1. tetragonal LaPt2Ge2 (No. 139): HSE06 (remark: without LO-TO splitting) maximum zone-center phonon frequency (no LO-TO splitting) 230 cm-1
2. trigonal Al6PAs2Sb3 (No. 156), (0001) biaxial strain, ε = +0.75%: r²SCAN V/N 26 Å³/atom
3. monoclinic BaPb2O3 (No. 15): r²SCAN average high-frequency dielectric constant 5.060, directionally averaged long-wavelength refractive index 2.249
4. Ba4PIBr4 (Cm): r²SCAN average high-frequency dielectric constant 3.697, directionally averaged long-wavelength refractive index 1.923
5. Ge2Sb2Se5 (R3m): rev-vdW-DF2 lowest optical phonon frequency at Γ (imaginary shown as negative) 26.84 cm-1
6. monoclinic LaLuTa2O8 (No. 5): GGA-PBEsol V/N 13 Å³/atom
7. hexagonal Mg3Sc3Cu2 (No. 189): r²SCAN V/N 20 Å³/atom
8. tetragonal Ni2CuGa (No. 123): HSE06 V/N 11 Å³/atom
9. orthorhombic CaLaAgSeTe2 (No. 63): r²SCAN E_form -1.5 eV atom⁻¹
10. InGa2AsSb2 (P3m1), -2.4% biaxial strain in the (0001) plane: HSE06 calculated E_gap 0.0 eV
11. tetragonal LaCo2GeP (No. 107): WC net spin moment 0.3 μ_B/atom
12. tetragonal CaZr2Ag2 (No. 139), fixed CaZr2Pt2 cell: WC average DOS within approximately ±0.2 eV of the Fermi level 1.417 states/eV per atom